DFT results

## rhombohedral InGaP2 [R3m, #160]
PBE+D3 results
calculated largest gap near EF: 0.826 eV
calculated HOMO-LUMO energy gap ΔEHL: 0.826 eV
measured: Ga0.5In0.5P (alloy, F-43m): band gap = 1.98 eV